Simulation summary

## neutral Mn atom interacting with a neutral In atom in vacuum, lowest electronic state found, relative to the separate atoms
scalar-relativistic PBE0 results
remark: not checked against measurements
interaction energy at a separation of 0.7 Å: 595.3 eV
interaction energy at a separation of 0.8 Å: 359.6 eV
interaction energy at a separation of 0.9 Å: 230.2 eV
interaction energy at a separation of 1 Å: 151.9 eV
interaction energy at a separation of 1.1 Å: 101.0 eV
interaction energy at a separation of 1.2 Å: 68.13 eV

## neutral Mn atom interacting with a neutral Ag atom in vacuum, lowest electronic state found, relative to the separate atoms
scalar-relativistic LDA results
remark: not checked against measurements
interaction energy at a separation of 0.25 Å: 11852.6 eV
interaction energy at a separation of 0.3 Å: 7600.6 eV
interaction energy at a separation of 0.35 Å: 5107.0 eV
interaction energy at a separation of 0.4 Å: 3554.6 eV
interaction energy at a separation of 0.45 Å: 2550.3 eV
interaction energy at a separation of 0.5 Å: 1881.0 eV

## neutral Co atom interacting with a neutral Cs atom in vacuum, lowest electronic state found, relative to the separate atoms
scalar-relativistic ωB97M-V results
remark: not checked against measurements
interaction energy at a separation of 0.3 Å: 9049.0 eV
interaction energy at a separation of 0.35 Å: 6085.0 eV
interaction energy at a separation of 0.4 Å: 4269.8 eV
interaction energy at a separation of 0.45 Å: 3036.6 eV
interaction energy at a separation of 0.5 Å: 2164.9 eV
interaction energy at a separation of 0.6 Å: 1173.0 eV

## neutral K atom interacting with a neutral Nb atom in vacuum, lowest electronic state found, relative to the separate atoms
scalar-relativistic r2SCAN results
remark: not checked against measurements
interaction energy at a separation of 0.25 Å: 8366.8 eV
interaction energy at a separation of 0.3 Å: 5521.8 eV
interaction energy at a separation of 0.35 Å: 3850.8 eV
interaction energy at a separation of 0.4 Å: 2674.3 eV
interaction energy at a separation of 0.45 Å: 1905.6 eV
interaction energy at a separation of 0.5 Å: 1403.1 eV

## neutral Fe atom interacting with a neutral Ge atom in vacuum, lowest electronic state found, relative to the separate atoms
scalar-relativistic r2SCAN results
remark: not checked against measurements
interaction energy at a separation of 1.2 Å: 36.49 eV
interaction energy at a separation of 1.3 Å: 21.91 eV
interaction energy at a separation of 1.4 Å: 12.83 eV
interaction energy at a separation of 1.5 Å: 7.073 eV
interaction energy at a separation of 1.6 Å: 3.394 eV
interaction energy at a separation of 1.8 Å: -0.595 eV

## an isolated pair of neutral Sr and Ta atoms, lowest electronic state found, relative to the separate atoms
scalar-relativistic MP2 results
remark: not checked against measurements; lacks spin-orbit coupling, which matters here; less sure, as one determinant describes the pair poorly
interaction energy at a separation of 2.2 Å: 1.344 eV
interaction energy at a separation of 2.4 Å: 0.666 eV

## neutral Na atom interacting with a neutral Al atom in vacuum, lowest electronic state found, relative to the separate atoms
scalar-relativistic Hartree-Fock results
remark: not checked against measurements
interaction energy at a separation of 2.4 Å: 0.443 eV
interaction energy at a separation of 2.6 Å: 0.077 eV

## neutral Al atom interacting with a neutral S atom in vacuum, lowest electronic state found, relative to the separate atoms
scalar-relativistic PBE0 results
remark: not checked against measurements
interaction energy at a separation of 1.5 Å: 2.843 eV
interaction energy at a separation of 1.6 Å: -0.310 eV
interaction energy at a separation of 1.8 Å: -3.421 eV

## neutral He atom interacting with a neutral Te atom in vacuum, lowest electronic state found, relative to the separate atoms
scalar-relativistic PBE0 results
remark: not checked against measurements
interaction energy at a separation of 0.1 Å: 6963.5 eV
interaction energy at a separation of 0.125 Å: 4812.0 eV
interaction energy at a separation of 0.15 Å: 3514.3 eV
interaction energy at a separation of 0.2 Å: 2098.6 eV
interaction energy at a separation of 0.25 Å: 1354.3 eV
interaction energy at a separation of 0.3 Å: 905.3 eV

## neutral Na atom interacting with a neutral W atom in vacuum, lowest electronic state found, relative to the separate atoms
scalar-relativistic PBE0 results
remark: not checked against measurements
interaction energy at a separation of 0.25 Å: 7761.2 eV
interaction energy at a separation of 0.3 Å: 4950.8 eV
interaction energy at a separation of 0.35 Å: 3289.3 eV
interaction energy at a separation of 0.4 Å: 2278.4 eV
interaction energy at a separation of 0.45 Å: 1627.4 eV
interaction energy at a separation of 0.5 Å: 1183.1 eV

## neutral Al atom interacting with a neutral Ge atom in vacuum, lowest electronic state found, relative to the separate atoms
scalar-relativistic Hartree-Fock results
remark: not checked against measurements
interaction energy at a separation of 0.2 Å: 7960.4 eV
interaction energy at a separation of 0.25 Å: 5001.2 eV
interaction energy at a separation of 0.3 Å: 3275.0 eV
interaction energy at a separation of 0.35 Å: 2215.7 eV
interaction energy at a separation of 0.4 Å: 1545.9 eV
interaction energy at a separation of 0.45 Å: 1115.9 eV

## neutral Tc atom interacting with a neutral Au atom in vacuum, lowest electronic state found, relative to the separate atoms
scalar-relativistic r2SCAN results
remark: not checked against measurements
interaction energy at a separation of 0.4 Å: 7728.0 eV
interaction energy at a separation of 0.45 Å: 5376.1 eV
interaction energy at a separation of 0.5 Å: 3825.5 eV
interaction energy at a separation of 0.6 Å: 2090.0 eV
interaction energy at a separation of 0.7 Å: 1210.4 eV
interaction energy at a separation of 0.8 Å: 711.7 eV

## an isolated pair of neutral Ni and As atoms, lowest electronic state found, relative to the separate atoms
scalar-relativistic Hartree-Fock results
remark: not checked against measurements
interaction energy at a separation of 0.25 Å: 9522.9 eV
interaction energy at a separation of 0.3 Å: 6247.6 eV
interaction energy at a separation of 0.35 Å: 4194.7 eV
interaction energy at a separation of 0.4 Å: 2834.7 eV
interaction energy at a separation of 0.45 Å: 1986.9 eV
interaction energy at a separation of 0.5 Å: 1443.5 eV

## an isolated pair of neutral K and Mo atoms, lowest electronic state found, relative to the separate atoms
scalar-relativistic CCSD(T) results
remark: not checked against measurements
interaction energy at a separation of 1.4 Å: 26.16 eV
interaction energy at a separation of 1.5 Å: 17.87 eV
interaction energy at a separation of 1.6 Å: 12.28 eV
interaction energy at a separation of 1.8 Å: 6.119 eV
interaction energy at a separation of 2 Å: 3.080 eV

## neutral N atom interacting with a neutral Au atom in vacuum, lowest electronic state found, relative to the separate atoms
scalar-relativistic ωB97M-V results
remark: not checked against measurements
interaction energy at a separation of 1.8 Å: -1.548 eV

## an isolated pair of neutral Tc and I atoms, lowest electronic state found, relative to the separate atoms
scalar-relativistic Hartree-Fock results
remark: not checked against measurements
interaction energy at a separation of 1.4 Å: 57.37 eV
interaction energy at a separation of 1.5 Å: 38.46 eV
interaction energy at a separation of 1.6 Å: 25.43 eV
interaction energy at a separation of 1.8 Å: 10.68 eV
interaction energy at a separation of 2 Å: 3.824 eV
interaction energy at a separation of 2.2 Å: 0.223 eV